Computed values

Calculations on SnGeSb4Te8 (Cm) with revTPSS (remark: doubtful: it includes the strain energy of another functional's geometry) yield a formation energy of -0.07 eV per atom.

Calculations on CoSiC (F-43m) with PBEsol yield a formation energy of 0.76 eV per atom.